At the r²SCAN+rVV10 level, the removal of one surface atom as AuCl(g) on bare Au(100) following chlorine adsorption, 8.9 × 10¹⁴ cm⁻² Cl added (1.34 nm² cell) (remark: not checked against measurements; a rebuilt layer, which a real surface needn't reach; an upper bound) shows a lowest removal energy found among the sites, with any ligands supplied by the surface of 2.85 eV.
At the RPBE//r²SCAN+rVV10 level, the removal of one surface atom as SiH4(g) on 4H-SiC(11-20) with 22.4 H per nm² adsorbed onto the initially bare surface (1.07 nm² cell) (remark: not checked against measurements; a rebuilt layer, which a real surface needn't reach; an upper bound) shows a lowest removal energy found among the sites, with any ligands supplied by the surface of 3.25 eV.
At the r²SCAN+rVV10 level, the removal of one surface atom as H2O(g) on tetragonal SrTiO₃(001) with a SrO top layer, initially bare, after 7.4 HCl per nm² are adsorbed (1.21 nm² cell) (remark: not checked against measurements; a rebuilt layer, which a real surface needn't reach; an upper bound) shows a lowest removal energy found among the sites, with any ligands supplied by the surface of 1.08 eV.
At the HSE06//r²SCAN+rVV10 level, the removal of one surface atom as CH2(g) on diamond(100)-(2×1):H (one H on each dimer atom) with 2.0 HCl/nm² adsorbed (1.01 nm² cell) (remark: not checked against measurements; a rebuilt layer, which a real surface needn't reach; an upper bound) shows a lowest removal energy found among the sites, with any ligands supplied by the surface of 6.16 eV.
At the rev-vdW-DF2//r²SCAN+rVV10 level, the removal of one surface atom as AlF3(g) on HF-modified AlN(0001) (6.0 HF adsorbed per nm², top Al initially 75% OH-capped and 25% H₂O-capped) (1.00 nm² cell) (remark: not checked against measurements; a rebuilt layer, which a real surface needn't reach; an upper bound; the polar slab has an unscreened field; the starting surface has a lower form) shows a lowest removal energy found among the sites, with any ligands supplied by the surface of 3.94 eV.
At the r²SCAN+rVV10 level, the removal of one surface atom as Ta(g) on cubic TaN(100) from a bare start, with 5.2 N per nm² substituted, each by 3 F (0.77 nm² cell) (remark: not checked against measurements; a rebuilt layer, which a real surface needn't reach; an upper bound; r2SCAN+rVV10's magnetism here may be an artefact; the slab may be too thin; the starting surface has a lower form) shows a lowest removal energy found among the sites, with any ligands supplied by the surface of 8.74 eV.
According to RPBE//r²SCAN+rVV10, the removal of one surface atom as ZrF4(g) on initially clean ZrN(100) with 9.5 nm⁻² of N replaced, each by 3 F (0.84 nm² cell) (remark: not checked against measurements; a rebuilt layer, which a real surface needn't reach; an upper bound; its electronic state is in doubt) has a lowest removal energy found among the sites, with any ligands supplied by the surface of 0.52 eV.
At the HSE06//r²SCAN+rVV10 level, the removal of one surface atom as Ge(g) on initially bare Ge(100), with buckled dimers (p(2×2)), after adsorbing 12.5 N per nm² (1.28 nm² cell) (remark: not checked against measurements; a rebuilt layer, which a real surface needn't reach; an upper bound) shows a lowest removal energy found among the sites, with any ligands supplied by the surface of 4.13 eV.
At the RPBE//r²SCAN+rVV10 level, the removal of one surface atom as H2O(g) on initially bare rutile GeO2(110), after adsorbing 5.6 HF per nm² (1.07 nm² cell) (remark: not checked against measurements; an upper bound; sensitive to the slab's thickness) shows a lowest removal energy found among the sites, with any ligands supplied by the surface of 2.48 eV.
According to RPBE//r²SCAN+rVV10, the removal of one surface atom as SiCl(g) on OH-terminated Si(111) (one OH per top Si) with 5.2 OH per nm² replaced by Cl (1.15 nm² cell) (remark: not checked against measurements; an upper bound) has a lowest removal energy found among the sites, with any ligands supplied by the surface of 4.91 eV.
At the HSE06//r²SCAN+rVV10 level, the removal of one surface atom as SiCl4(g) on α-quartz SiO₂(0001), geminal silanol coverage 9.7 nm⁻², after Cl replacement of 6.3 nm⁻² OH (1.44 nm² cell) (remark: not checked against measurements; a rebuilt layer, which a real surface needn't reach; an upper bound) shows a lowest removal energy found among the sites, with any ligands supplied by the surface of 1.03 eV.
According to RPBE//r²SCAN+rVV10, the removal of one surface atom as TaO2(g) on initially bare Ta(110), after adsorbing 9.8 O per nm² (0.92 nm² cell) (remark: not checked against measurements; an upper bound) has a lowest removal energy found among the sites, with any ligands supplied by the surface of 6.30 eV.